Simulation summary

Task: estimate the MACE-MPA-0 (machine-learned potential) result for Cd3SnSeTe3 (R3m).
Answer: mean atomic volume 28.6 Å³/atom